When a (0001) slab of Ca (about 13 Å thick, with Sr for the outermost Ca) is calculated with r²SCAN, the calculated band gap is 0.00 eV.